{"formula": "Cl at the Σ5 (310)[001] symmetric tilt grain boundary in bcc W", "case": "one solute atom per 0.79 nm²", "xc": "GGA-PBEsol", "remark": "only its sign in r2SCAN was checked against measurements", "Rice-Wang change in the work of separation per solute atom (negative if embrittling) (solute at its most stable site on either fracture surface) [eV]": -5.02}
{"formula": "Cd–Se bond cleavage in Cd(OH)(H2O)2-SeH (a cluster model of CdSe) by OH⁻ in aqueous solution", "case": "reactants plus 3 explicit H2O, etchant conc. 1 M, hydrolysis route", "xc": "ωB97M-V/SMD//B3LYP-D4", "remark": "this method missed its lab check; includes the metal's uptake of water; the metal may hold too few waters", "Gibbs energy of the reactant complex relative to the separated reactants (25 °C) [kJ/mol]": -20.1, "Gibbs energy of the transition state relative to the separated reactants (Cd-Se breaks, 25 °C) [kJ/mol]": 37.7, "Gibbs energy of the product complex relative to the separated reactants (25 °C) [kJ/mol]": 25.9}
{"formula": "β-Si3N4(0001) with surface densities of 6.0 nm⁻² for NH2 and 6.0 nm⁻² for NH", "case": "band of the symmetric Si-N stretch of NH bonded to two Si (mixed with the motion of the slab's own bonds; bend of SiH bonded to two Cl and N; one mode per cell) at the reacting site after the step N-H* + SiHCl3 → N-SiHCl2* + HCl, 1.5 nm² supercell", "xc": "GGA-PBEsol", "remark": "such values missed their lab check in r2SCAN+rVV10; the product may have lower forms; less sure, as it couples to atoms that were held", "harmonic wavenumber [cm-1]": 747}
{"formula": "HfZrO4", "sg": "Pc", "case": "pair made of zirconium-site lanthanum and hafnium-site tungsten (La_Zr–W_Hf), polar orthorhombic phase, Hf and Zr in alternate (001) planes, charge 0, spin 1/2, about C1 symmetry, nucleus: W with 7 O at 1.85 to 2.28 Å, part of the defect and with the most spin", "xc": "r2SCAN on HSE06 geometries", "net spin on the atom (in its Voronoi cell) [electrons]": 0.734}
{"formula": "clean Pt(111)", "case": "ordered monolayer of the phosphonic acid C6H2F5O3P (R-PO(OH)2 → RPO3H* + ½ H2, R = pentafluorophenyl), 3 molecules per square nanometre, with 1 in the computational cell", "xc": "rev-vdW-DF2", "remark": "not checked against measurements", "reaction energy per molecule (from the uncoated surface and the gas, negative if favourable) [eV]": -1.04, "reaction energy per area (from the uncoated surface and the gas, negative if favourable) [eV/nm²]": -3.1, "work function of the uncoated surface [eV]": 5.98}
{"formula": "Ta3N5 in the amorphous state", "case": "reaction Ta-N + NH3 → Ta-NH2 + H-N of one molecule with one Ta-N bond, minimum encountered when sampling such bonds", "xc": "r2SCAN on r2SCAN+rVV10 geometries", "remark": "barely checked against measurements; a learned potential made the glass; probably about 0.2 eV too low, to judge by coupled cluster on molecules; the search is unsure in glasses with a metal; the molecule may have easier ways to react; the attacked bond doesn't fully break", "transition-state energy (relative to the free gas and the empty glass) [eV]": 0.73}
{"formula": "non-crystalline SiO2 carrying 4.1 OH per nm² of surface", "case": "surface O atom (bonded to Si, and to Ta of the adsorbate; accepting an H bond from O; 0.2 Å below the adsorbate-free surface's top heavy atom; one of 2 alike) beside the adsorbed product of the step O-H* + O-Ta(NMe2)4* → (O)2Ta(NMe2)3* + HNMe2 (earlier: Ta(NMe2)5 binds at O-H and loses NMe2 as HNMe2), coverage 0.69 × 10¹⁴ cm⁻²", "xc": "HSE06 ΔSCF on r2SCAN+rVV10 geometries", "remark": "its lab check passed, but had no case like this; one small patch, and a learned potential made the glass; the surface is metastable, as it has a lower form; the product may have lower forms", "core-level O 1s binding energy (from the vacuum level of the adsorbate-free surface, calibrated to one measured line) [eV]": 536.40, "core-level O 1s binding-energy shift (relative to the substrate's own line) [eV]": -1.77}
{"formula": "monoclinic HfO2", "case": "pair made of hafnium-site indium and hydrogen in an interstitial position (In_Hf–H_i), total spin moment of 1 μB in the -1 charge state and 0 μB in the -2 charge state, with a metastable structure in the -2 charge state", "xc": "HISS", "remark": "one charge is never the lowest (negative U); a lower electronic state was found; the pair isn't bound at some charges; such barriers missed their lab check, and real ones can be far lower", "classical capture barrier from the configuration-coordinate curves (electron capture at charge -1) [eV]": 0.19, "Marcus capture barrier (electron capture at charge -1) [eV]": 0.19}
{"formula": "all-amorphous Al2O3-on-InGa3Zn2O8 stack", "case": "In atom (bonded to 5 O at 2.00 to 2.23 Å; 2.8 Å from the defect's centre; 1.6 Å into the amorphous InGa3Zn2O8 from the interface) at an O vacancy with added 2 H (charge +4; 0.4 Å into the amorphous Al2O3 from the interface) in a stack", "xc": "HSE06 ΔSCF", "remark": "atoms' shifts narrowly missed their lab check; one small model of the interface; includes a wider rearrangement of the stack; an unsure alignment; the passivant doesn't stay bonded at the defect", "core-level In 3d binding-energy shift (relative to the mean line inside the amorphous InGa3Zn2O8 without the defect) [eV]": 1.14}
{"formula": "amorphous In-Zn oxide (In:Zn = 1:5)", "case": "O atom (bonded to 2 In and 2 Zn at 1.99 to 2.19 Å), defect-free, quenched sample 5", "xc": "LAK on r2SCAN geometries", "remark": "such values missed their lab check; a learned potential made the glass", "quadrupole coupling C_Q of ¹⁷O [MHz]": 2.12}
{"formula": "gas-phase abstraction Cu(P(CH3)3)(acac) + OH → Cu(P(CH2)(CH3)2)(acac) + H2O", "case": "acac: acetylacetonate", "xc": "ωB97X-D3(BJ)", "activation entropy at 298 K and 1 bar (from separated reactants, doublet path) [J/(mol K)]": -150.7, "zero-point contribution to the activation enthalpy (from separated reactants, doublet path) [kJ/mol]": 5.2}
{"formula": "gaseous YH(NMe2)2", "case": "name: bis(dimethylamido)hydridoyttrium", "xc": "ωB97M-V//ωB97X-D3(BJ)", "remark": "not checked against measurements", "vertical ionization energy [eV]": 7.81, "adiabatic ionization energy [eV]": 7.23, "vertical electron affinity [eV]": 0.07, "adiabatic electron affinity [eV]": 0.34, "anion vertical detachment energy [eV]": 0.56}